RbIn4 (I4/mmm) / DFT (r2SCAN) / formation enthalpy -0.2 eV/atom
skippenite (Bi₂TeSe₂) / r2SCAN+D3 / formation enthalpy -0.4 eV/atom; vs observed: formation enthalpy -128 kJ/mol